Simulation summary

Within Boltzmann equation in PET-MAD, on a structure that the potential relaxed and DFT didn't, CuBe2GaTe4 in I-4 (temperature: 300) is found to have a proportion of lattice thermal conductivity due to interband phonon tunnelling at 300 K (Boltzmann transport, machine-learned interatomic potential) of 0.26 %, a four-phonon scattering fraction for heat-carrying phonons at 300 K (BTE, MLIP) of 9.1 %, a phonon mean-free-path at a normalised accumulated thermal conductivity of 0.5 at 300 K (Peierls–Boltzmann equation, ML interatomic potential) of 273.4 nm, a BTE-calculated a-axis lattice thermal conductivity κL at T = 300 K using a machine learning potential (MLP) of 18.42 W/(m K), a phononic thermal conductivity κph parallel to the crystallographic b axis at 300 K from the BTE with a machine learning potential (MLP) of 18.42 W/(m K) and a phonon thermal conductivity along the c axis at 300 K from the BTE with an ML potential of 16.74 W/(m K).